{"formula": "Hf₂GeC", "sg": "P6₃/mmc", "case": "(101̄0)-oriented surface", "xc": "r²SCAN", "surface formation energy [J/m²]": 1.81}
{"formula": "Ti₃N₄ (trititanium tetranitride)", "sg": "Pm3̄m", "case": "(1 1 0)-oriented surface", "xc": "r2SCAN+rVV10", "surface formation energy [J/m²]": 1.48}